Calculated properties

DFT (PBEsol) gives monoclinic Al2Ga3P5(100) surface [C2, #5] (17.2 Å thick layer) an electron affinity of 3.9 eV.